DFT (r2SCAN) predicts that orthorhombic HfTi2Pt2NiAl3 (Amm2) has an elastic-constant Debye temperature TD of 367.8 K.

hybrid DFT (HSE06) predicts that neutral selenium on the platinum site in a sheet of MnPt2Se6 (27-site supercell) has an electron affinity of 4.97 eV.

DFT (r2SCAN) gives neutral indium on the gold site in cubic Au3In (Pm-3m) (32-site supercell) a mean radial displacement of the defect's first coordination shell (positive outward) of 0.015 angstrom and a maximum change in position of a host atom of 0.125 angstrom.

DFT (r2SCAN) gives the (101) facet of tetragonal Ti4NbGe3 (I4/mcm) (9.0 Å thick) a surface energy per unit area of 1.85 J m-2.

DFT (LDA) gives the (001) facet of orthorhombic LaIrIn2 (Cmcm) (16.3 Å thick) (remark: doubtful: it includes the strain energy of another functional's geometry) a surface energy per unit area of 1.25 J m-2.

PBEsol+D3(BJ) predicts that Al3In2P3Sb2 (Imm2) has a calculated VBM–CBM gap of 0.68 eV.

DD-r²SCANH predicts that monoclinic B6P5Sb (Cm) has a calculated widest band gap in the vicinity of the Fermi level of 1.198 eV and a calculated occupied-unoccupied gap of 1.198 eV.

MEAM (force field) predicts that tetragonal MnNi2 (I41/amd) has an elastic stiffness constant C44 of 85.93 GPa, a ν_VRH of 0.328, a polycrystalline P-wave velocity of 5.557 km s⁻¹, a transverse elastic wave velocity in the polycrystal of 2.809 km s⁻¹ and an elastic-constant Debye temperature TD of 416.3 K.